First-principles data

formula & space group & case & theory & migration barrier Em for 3D Li diffusion by the vacancy mechanism [eV] \\
\hline
LiBr·H2O & Cmcm & ion: Li, by: vacancy, directions: 3 & r²SCAN (on a learned potential's structures, which DFT didn't relax again where its forces were small, with any size correction from that potential's own relaxations) & 0.28 \\
B1 Li3 N2 & P21/c & ion: Li, by: vacancy, directions: 3 & r²SCAN (on a learned potential's structures, which DFT didn't relax again where its forces were small, with any size correction from that potential's own relaxations) & 0.55 \\
LiCl·H2O & P2/c & ion: Li, by: vacancy, directions: 3 & r²SCAN (on a learned potential's structures, which DFT didn't relax again where its forces were small, with any size correction from that potential's own relaxations) & 0.31 \\
gamma-LiBO2 & - & ion: Li, by: vacancy, directions: 3 & r²SCAN (on a learned potential's structures, which DFT didn't relax again where its forces were small, with any size correction from that potential's own relaxations) & 0.19 \\